According to r2SCAN meta-GGA, rhombohedral RbHf₂Ti₂N₅ in #166 has a bulk modulus of 182 GPa.